First-principles data

When In$_2$NiSe$_4$ [P1, No. 1] is calculated with r2SCAN+rVV10, the stiffness coefficient c$_{11}$ is 50.1 GPa, the stiffness coefficient c$_{12}$ is 34.9 GPa, the stiffness coefficient c$_{13}$ is 30.3 GPa, the stiffness coefficient c$_{22}$ is 52.3 GPa, the stiffness coefficient c$_{23}$ is 29.6 GPa and the stiffness coefficient c$_{33}$ is 54.0 GPa.
When Au$_3$CuBa$_3$ [Imm2, No. 44] is calculated with r2SCAN, the PDOS(E$_F$) of barium 5d orbitals per eV per atom of Ba is 0.88, the PDOS(E$_F$) of copper 3d orbitals per eV per atom of Cu is 0.062 and the PDOS(E$_F$) of gold 5d orbitals per eV per atom of Au is 0.044.
When KGeH [P2$_1$/m, No. 11] is calculated with r2SCAN+rVV10 shifted to the HSE06 gap, the theoretical onset–gap separation (E$_{onset}$ − E$_{gap}$) is 0.03 eV, the direct absorption onset at α = 10 μm⁻¹ is 1.85 eV and the η$_{max}$ of an ideal 0.5 μm thick solar cell (direct transitions only) is 30.9 %.
We ran r2SCAN+rVV10 on UCu$_2$Ba$_2$Se$_5$ [C2/m, No. 12] and found that its m$_e$* along b is 2.7 m0, its electron effective mass in a direction tilted 11 degrees from the perpendicular to the ab plane is 8.8 m0 and its electron effective mass at 11° from the a axis is 23 m0.
We ran r2SCAN on AlPt$_4$Mn$_3$ [I4/mmm, No. 139] and found that its plasma frequency ω$_p$ is 3.92 eV, its rms Fermi velocity ⟨v_F²⟩^(1/2) is 6.58 ×10⁵ m/s, its electrical resistivity times electron MFP is 22.5 ×10⁻¹⁶ Ω m², its smallest principal plasma frequency is 3.68 eV, its largest intraband plasma frequency is 4.37 eV and its electrical resistivity times electron mean free path (ρ·λ) for transport along the best axis is 18.3 ×10⁻¹⁶ Ω m².
We ran r2SCAN on Al$_8$Co$_4$Y [I4/mmm, No. 139] and found that its magnetic moment at the Y site is -0.05 μ_B and its magnetic moment at the Co site is 0.84 μ_B.
When PtY$_2$BaO$_5$ [P4/mbm, No. 127] is calculated with r2SCAN shifted to the HSE06 gap, the ordinary index n$_o$ at 589 nm (E ⊥ c) is 2.23 and the refractive index n in the crystallographic c direction at λ = 589 nm is 2.29.
We ran r2SCAN on CuPt$_2$Ge [Cmcm, No. 63] and found that its ΔH$_f$ is -0.35 eV per atom.
When ZnMg$_2$Ca$_3$ [P4/mmm, No. 123] is calculated with r2SCAN, the bulk resistivity times mean free path along the axis where the product is largest is 13.2 ×10⁻¹⁶ Ω m².
When Ba$_6$Te$_3$SeS$_2$ [C2/m, No. 12] is calculated with HSE06, the theoretical minimum direct band gap is 2.71 eV, the bandgap calculated with spin–orbit coupling (SOC) is 2.10 eV and the theoretical smallest direct gap including spin–orbit coupling (SOC) is 2.55 eV.
When VRb$_4$Te$_4$ [P4$_2$/nmc, No. 137] is calculated with r2SCAN+rVV10, the number of electrons in occupied 5p states per Te atom is 4.9 and the Te 5p-band center vs. VBM (occupied states) is -1.68 eV.
When Ca2NbNi3As4 [P-4m2] is calculated with r2SCAN, the V$_{zz}$(Ca) is 0.19 ×10²¹ V/m², the quadrupole asymmetry parameter for calcium is 0.02, the absolute value of eQV_zz/h at the calcium nucleus is 0.190 MHz, the highest pure quadrupole resonance frequency of calcium is 0.041 MHz, the V$_{zz}$(Nb) is -1.35 ×10²¹ V/m² and the quadrupole asymmetry parameter for niobium is 0.00.
We ran r2SCAN+rVV10 on Ge$_3$AsTe$_6$ [P2$_1$/m, No. 11] and found that its V$_{zz}$(As) is -6.23 ×10²¹ V/m², its quadrupole asymmetry parameter for arsenic is 0.35, its absolute value of eQV_zz/h at the arsenic nucleus is 46.9 MHz and its highest pure quadrupole resonance frequency of arsenic is 23.9 MHz.
When Sc$_2$S$_3$ [C2/m, No. 12] is calculated with r2SCAN shifted to the HSE06 gap, the refractive index extrapolated to infinite wavelength is 2.61, the ion-clamped dielectric constant is 6.84, the real refractive index (589 nm) is 2.87, the static electronic birefringence is 0.045, the optical birefringence at 589 nm is 0.051 and the direct absorption onset at α = 1 μm⁻¹ is 2.89 eV.
When ZnAg$_3$Sc$_4$ [P4/mmm, No. 123] is calculated with r2SCAN, the σ$_{abs}$/V for a small spherical nanoparticle in water at λ = 400–700 nm is 25 μm²/μm³ and the σ$_{abs}$/V for a small spherical nanoparticle in water at λ = 700–1350 nm is 9.6 μm²/μm³.
We ran r2SCAN on MgZr2C [R3m] and found that its average QTAIM atomic volume of Mg is 18.5 Å³, its average QTAIM atomic volume of Zr is 19.3 Å³ and its average QTAIM atomic volume of C is 16.0 Å³.
We ran r2SCAN on Sn$_6$Au$_3$Ba$_2$ [P-62m, No. 189] and found that its minimum Au–Sn interatomic distance is 2.75 Å and its minimum Ba–Sn interatomic distance is 3.55 Å.
When InAu$_2$MgBa [I-4m2, No. 119] is calculated with r2SCAN, the DOS at E$_F$ with SOC is 0.54 per eV per atom.
We ran r2SCAN on Sc3Ga4 [I4/mmm] and found that its shortest Ga–Ga bond length is 2.61 Å and its minimum Sc–Ga interatomic distance is 2.84 Å.
When InZn$_2$Pd$_5$Y$_2$ [P4/mbm, No. 127] is calculated with r2SCAN, the plasma frequency ω$_p$ is 3.79 eV, the rms Fermi velocity ⟨v_F²⟩^(1/2) is 4.71 ×10⁵ m/s, the electrical resistivity times electron MFP is 17.4 ×10⁻¹⁶ Ω m², the smallest principal plasma frequency is 2.99 eV, the largest intraband plasma frequency is 5.02 eV and the electrical resistivity times electron mean free path (ρ·λ) for transport along the best axis is 9.79 ×10⁻¹⁶ Ω m².
When PtY$_4$SeS$_2$ [P2/m, No. 10] is calculated with r2SCAN, the number of electrons in occupied 3p states per S atom is 4.7 and the barycentre of the filled part of the S 3p band referenced to the Fermi energy is -5.10 eV.
We ran HSE06 on VZnCs$_2$S$_4$ [Fddd, No. 70] and found that its theoretical minimum direct band gap is 2.20 eV.
When MnRb$_2$HCl$_6$ [I4/mmm, No. 139] is calculated with r2SCAN+U+rVV10, the effective mass of electrons is 2.00 m0.
When the 119Sn Mössbauer spectrum of Au2SnAs [R-3m] is calculated with r2SCAN, the Sn Mössbauer shift δ (w.r.t. CaSnO$_3$ or SnO$_2$) is 2.42 mm/s, the tin quadrupole splitting Δ is 0.02 mm/s, the V$_{zz}$(Sn) is -0.27 ×10²¹ V/m² and the quadrupole asymmetry parameter for tin is 0.00.